1. rhombohedral C7Ge3Si4 (R3m, no. 160): r²SCAN average volume per atom 11.0 Å³ per atom
2. trigonal F6GeLi2 (P-31m, no. 162), keeping the Li2SnF6 lattice: GGA-PBEsol (remark: doubtful: two programs disagree under PBEsol) lowest Γ-point phonon frequency excluding acoustic modes (imaginary reported as negative) -33.48 1/cm
3. tetragonal BeCdO4Zn2 (I-42m, no. 121): r²SCAN reciprocal of the direction-averaged inverse hole effective mass 0.723 m0
4. orthorhombic AuKS (Cmcm, no. 63): DFT-LDA calculated lowest direct bandgap 2.030 eV
5. rhombohedral BeCdS4Zn2 (R3m, no. 160), biaxially strained by -3% in the (0001) plane: DSH calculated band gap 3.11 eV
6. tetragonal Co4Si (I4/m, no. 87): GGA-PBEsol electronic density of states near the Fermi level (within about 0.4 eV) 1.283 states/eV per atom, near-EF spin polarization -34.45 %, highest spin magnetic moment among all atomic sites 1.112 μ_B
7. CoNi3Cu2Sn2 (Fmmm), at 3 GPa: r²SCAN length of lattice vector a 7.043 angstrom, unit-cell parameter b 7.557 angstrom, c-axis lattice parameter 7.607 angstrom, calculated density 9.835 g/cm³, avg. NN distance rNN 2.583 angstrom, shortest Ni–neighbor distance in the first coordination shell 2.583 angstrom
8. hexagonal GeSi (P-6m2, no. 187), sheared by +2.4% between the [0001] and [11-20] axes: r²SCAN calculated lowest direct bandgap 0.935 eV
9. orthorhombic CuIr2Mg3 (Cmmm, no. 65): r²SCAN length of lattice vector a 4.300 angstrom, unit-cell parameter b 12.94 angstrom, c-axis lattice parameter 3.186 angstrom, calculated density 9.761 g/cm³, avg. NN distance rNN 2.649 angstrom
10. cubic AlCo2Sc (Fm-3m, no. 225): GGA-PBEsol calculated density 6.165 g/cm³, avg. NN distance rNN 2.551 angstrom, length of lattice vector a 5.892 angstrom, avg. NN distance at the Al site (8 neighbors) 2.551 angstrom; vs experiment: a = 5.96 Å (L2_1)
11. CdZrZn (P4/nmm): r²SCAN length of lattice vector a 3.107 angstrom, calculated density 7.660 g/cm³, avg. NN distance rNN 2.879 angstrom, average distance from Cd to its 12 nearest neighbors 3.019 angstrom
12. trigonal Ca3Fe2O9Pb (P-3m1, no. 164), keeping the Ba3Fe2PbO9 lattice: DFT-LDA electronic density of states near the Fermi level (within about 0.4 eV) 0.342 states/eV per atom, near-EF spin polarization -31.08 %, highest spin magnetic moment among all atomic sites 2.769 μ_B